Simulation summary

Within r²SCAN, Au2Eu3 (R-3) is found to have a volume magnetization μ_0M of 1.75 T and a spin polarization ratio at the Fermi level of 63 %.

K2MnAuBr6 (I4/m) was studied in r²SCAN+U+rVV10, where its volume magnetization μ_0M equals 0.16 T.

Within r²SCAN+U+rVV10, WV2Br12 (C2/m) is found to have a volume magnetization μ_0M of 0.11 T.

Rb2PaSnTe4 (P2/m) was studied in r²SCAN+rVV10, where its volume magnetization μ_0M equals 0.038 T.

CrCs2H4F10 (P2_1/c) was studied in r²SCAN+U, where its volume magnetization μ_0M equals 0.094 T.

Ru6V5Nb (Cmmm) was studied in r²SCAN, where its volume magnetization μ_0M equals 0.34 T and its spin polarization ratio at the Fermi level equals 71 %.

K2AgUCl8 (P2/m) was studied in r²SCAN+U, where its volume magnetization μ_0M equals 0.029 T.

Within r²SCAN, VCoAs (F-43m) is found to have a volume magnetization μ_0M of 0.28 T and a spin polarization ratio at the Fermi level of 100 %.